{"compound": "HF-mediated Si–O bond scission in the SiO2 model cluster Si(OSiH3)F2-OSiH3 in water", "system": "associative attack at 1 molar etchant, with 2 more water molecules included explicitly", "method": "PBE0-D3(BJ)/SMD//B3LYP-D4", "remark": "this method missed its lab check", "Gibbs free energy of TS3 (Si-O bond cleavage) relative to the separated reactants at 25 °C [kJ/mol]": 45.8, "G_rel of the product complex (25 °C, reference: infinitely separated reactants) [kJ/mol]": 34.0}
{"compound": "cubic diamond (carbon)", "system": "germanium–hydrogen defect pair (Ge_C–H_i), spin state with total moment 1 μB for defect charge 0 and 0 μB for defect charge -1, metastable form of the defect at charge 0", "method": "DD-r2SCAN", "remark": "the pair isn't bound at some charges; such values missed their lab check", "E_em for electron capture at q = 0 (vertical, if radiative) [eV]": 1.35, "vertical optical transition energy for electron ionization at q = -1 [eV]": 1.66, "vertical emission energy for radiative hole capture at charge state -1 [eV]": 3.93, "vertical valence-band-to-defect transition energy, initial charge 0 [eV]": 4.24}
{"compound": "β-Si3N4(0001) with a mixed termination of 6.0 NH2 nm⁻² and 6.0 NH nm⁻²", "system": "etch step (*N)2(*NH)SiH + HF(g) → (*N)2(*NH)SiF + H2(g) (HF replacing H), 1.50 nm² supercell", "method": "r2SCAN+rVV10", "remark": "not checked against measurements", "reactant adsorption energy (negative if bound) [eV]": -0.83}
{"compound": "Si2H6* dissociating into SiH3SiH2* and H* on Ru/Si-terminated RuSi (CsCl type) (110) precovered with 2.1 trimethylenemethane per square nanometre", "system": "0.97 nm² cell, tmm: trimethylenemethane", "method": "harmonic transition-state theory on optB88-vdW//rev-vdW-DF2", "remark": "the same calculation in rev-vdW-DF2 missed its lab check on clean surfaces' barriers; an adsorbate has partly split; it may split as it lands", "log10 of the forward rate constant in s⁻¹ at 200 °C": 8.1, "log10 of the forward rate constant in s⁻¹ at 300 °C": 9.0, "log10 of the forward rate constant in s⁻¹ at 400 °C": 9.7}
{"compound": "decomposition Al(C2H5)3* → Al(C2H5)2* + C2H5* on CuAl(001) in its η2 phase (Al/Cu-terminated, axes b < c < a)", "method": "rev-vdW-DF2", "remark": "this method missed its lab check; the saddle has no imaginary mode on a rigid slab", "forward activation barrier from the adsorbed reactant [eV]": 0.02, "E_TS relative to the gas-phase reactant [eV]": -1.48}
{"compound": "hydroxylated h-La2O3(0001) with 10.0 OH/nm²", "system": "reaction O-H* + MoO2Cl2 → O-MoO2Cl* + HCl (first ligand exchange), surface cell area 1.20 nm²", "method": "ωB97M-V//r2SCAN+rVV10", "remark": "r2SCAN+rVV10 missed its lab check on barriers; a higher saddle may lie on the way; a lower path may exist; the saddle covers only a later part of the step; the saddle covers only part of the step; the saddle may be that of another motion", "reverse activation energy from an intermediate [eV]": 0.09}
{"compound": "hafnia", "space_group": "Pca21", "system": "magnesium on the hafnium site, total magnetization (μB): 0 for q = 0, 1 for q = -1", "method": "HISS", "remark": "one charge is never the lowest (negative U); this method missed its lab check", "E(-1/0) - E_VBM [eV]": 2.20, "E_CBM - E(-1/0) [eV]": 4.77}
{"compound": "aluminum nitride", "system": "hafnium–yttrium defect pair (Hf_Al–Y_Al), most favourable atomic arrangement for each defect charge", "method": "HSE06", "remark": "its two charges lie on unlike sites or axes; not checked against measurements", "E(-1/0) - E_VBM [eV]": 5.13, "pressure dependence of the (0/-1) level above E_V, d(E_T − E_V)/dP [meV/GPa]": 3, "pressure dependence of the (0/-1) level depth below E_C, d(E_C − E_T)/dP [meV/GPa]": 41}
{"compound": "pristine β-Ga2O3(010)", "system": "surface Ga atom (bonded to 3 O, and to N of the adsorbate; 0.1 Å below the adsorbate-free surface's top heavy atom) beside the adsorbed product of the step NH3 → NH2* + H* (NH3 dissociates at a bond to H), adsorption density 0.73 nm⁻²", "method": "r2SCAN on r2SCAN+rVV10 geometries", "remark": "the surface is metastable, as it has a lower form; the product may have lower forms", "ground-state q_Bader(Ga) [e]": 1.86, "q_Bader(Ga) with the core hole (hole charge included) [e]": 2.24}
{"compound": "hydroxylated α-cristobalite SiO2(101) (single silanols, 4.9 OH/nm²)", "system": "reaction O-H* + B(OMe)3 → O-B(OMe)2* + MeOH (first ligand exchange), 1.63 nm² surface cell", "method": "HSE06-D3(BJ)//r2SCAN+rVV10", "E_LUMO − E_vac of the slab after reaction, with any gaseous byproduct removed [eV]": -1.08}
{"compound": "hfac loss from SiOC(CF3)(CHC(CF3)(O))* to give Si* and hfac* on Rh(100)", "system": "hfac: hexafluoroacetylacetonate", "method": "harmonic transition-state theory on RPBE//rev-vdW-DF2", "remark": "the barrier may be too low, as DFT didn't follow the whole path", "log10 of the forward rate constant in s⁻¹ at 200 °C": 5.8, "log10 of the forward rate constant in s⁻¹ at 300 °C": 7.1, "log10 of the forward rate constant in s⁻¹ at 400 °C": 8.0, "log10 of the reverse rate constant in s⁻¹ at 300 °C, per site at unit coverages": 5.6}
{"compound": "hydroxylated w-ZnO(10-10) (3.0 terminal OH, 3.0 bridging OH and 3.0 H2O per nm²)", "system": "reaction O-H* + SiH(NMe2)3 → O-SiH(NMe2)2* + HNMe2 (first ligand exchange), surface cell area 1.34 nm²", "method": "HSE06-D3(BJ)//r2SCAN+rVV10", "remark": "not checked against measurements", "adsorption energy before reaction (negative if bound) [eV]": -0.81, "energy change on going from the separated reactants to the separated products [eV]": -0.36, "reaction energy ΔE, separated reactants → separated products, at the most favorable site found [eV]": -1.15}